Computed values

Formula; Space group; System; Theory; Remark; Result
orthorhombic MgZnAlO5B; Pmc21, no. 26; -; DFT (r2SCAN); -; magnetic moment per atom 0.00 Bohr magnetons per atom
orthorhombic Ga4MgGeP6; C222, no. 21; -; DFT (r2SCAN); -; bulk modulus B 82 GPa
trigonal B7AsP6; P3m1, no. 156; -; DFT (r2SCAN); -; calculated bandgap 0.93 eV
monoclinic Hg2SO3F4; P21/c, no. 14; -; HSE06+D3; -; calculated bandgap 2.81 eV
Ta9N4; R-3m; (10-11) surface; DFT (r2SCAN); -; E_surf 2.37 J/m2
hexagonal WB3 (tungsten boride); P-6m2, no. 187; -; DFT (r2SCAN); -; E_form -0.27 eV atom⁻¹
rhombohedral Sc4P3 (scandium phosphide); R-3m, no. 166; (0001) slab; DFT (r2SCAN); -; work function 4.03 eV
monoclinic FeCoSi2 (iron cobalt silicide); P21, no. 4; (100) slab; DFT (r2SCAN); -; meta-GGA (r2SCAN) adsorption energy for *H -0.34 eV
rhombohedral RbNdF4 (rubidium neodymium fluoride); R-3m, no. 166; -; r²SCAN+U; 4f moments left out; magnetic moment per atom 0.00 Bohr magnetons per atom
triclinic Ni7Co2O10 (nickel cobalt oxide); P-1, no. 2; -; r²SCAN+U; -; bulk modulus B 191 GPa
tetragonal Y2Ge2O7; -; -; DFT (r2SCAN); -; magnetic moment per atom 0.00 Bohr magnetons per atom
tetragonal LaInSb (lanthanum indium antimonide); P4/nmm, no. 129; -; DFT (PBEsol); -; bulk modulus B 51 GPa